First-principles data

Cs₃Ac₂NpS₆ in C2/m, No. 12 / r²SCAN+rVV10 / distance to the next valence band of its spin: 0.00 eV
Bi₂CmO₄Cl in P4/mmm, No. 123 / r2SCAN / distance to the next valence band of its spin: 0.68 eV
Ba₄La₂RuSbO₁₂ in C2/m, No. 12 / r2SCAN / distance to the next valence band of its spin: 0.03 eV
Pr₂NiZrO₆ in P2₁/c, No. 14 / r²SCAN+U / distance to the next valence band of its spin: 0.00 eV
Dy₃CoGaS₇ in P6₃, No. 173 / r2SCAN / distance to the next valence band of its spin: 0.00 eV
BiMnO(AsO₄) in P1̄, No. 2 / r²SCAN+U / distance to the next valence band of its spin: 0.29 eV
KGdW₂O₈ in C2/c, No. 15 / r2SCAN / distance to the next valence band of its spin: 0.01 eV
ScInIrO₆ in P3̄1c, No. 163 / r2SCAN / distance to the next valence band of its spin: 0.00 eV